DFT results

Within PBEsol, Hf2ZrSeS5 [Cm] is found to have a B_0 of 48 GPa.
CoNi3Te8 [R-3] was studied in PBEsol, where its B_0 equals 97 GPa.
Ti3TaN [Pm-3m] was studied in HSE06, where its B_0 equals 195 GPa.
Be2CdZnTe2Se2 [Pmm2] was studied in PBEsol, where its B_0 equals 59 GPa.